Calculated properties

## nickeline (NiAs)
DFT-r2SCAN results
calculated band-gap energy: 0.0 eV
measured: band gap 0 eV (niccolite, metallic, no gap)

## B2 CoAl (Pm-3m), at 12 GPa
DFT-PBE results
calculated band-gap energy: 0.0 eV
measured: CoAl (Pm-3m) at ambient pressure: band gap 0 eV (metallic, no gap)

## Ge<sub>3</sub>Si (P-4m2, no. 115), +1.5% [001] uniaxial strain
GW (G₀W₀@PBE) results
calculated band-gap energy: 0.6 eV

## B3 ZnO, +1.2% [110] uniaxial strain
HSE06@PBE results
calculated band-gap energy: 2.4 eV
measured: unstrained ZnO (zinc blende, F-43m): band gap 3.27 eV

## double perovskite Ba<sub>2</sub>ZnWO<sub>6</sub>, at a pressure of 4 GPa
HSE06@PBE results
calculated band-gap energy: 4.9 eV

## MgCdS2 (P3m1), on the lattice of MgCdSe2
DFT-PBEsol results
calculated band-gap energy: 1.4 eV

## CaZn<sub>2</sub>As<sub>2</sub> (P-3m1, no. 164)
DFT-r2SCAN results
calculated band-gap energy: 0.9 eV

## SnSb (I4mm, no. 107)
DFT-PBE results
calculated band-gap energy: 0.0 eV
measured: SnSb (phase not stated): band gap 0 eV (a metal, no gap)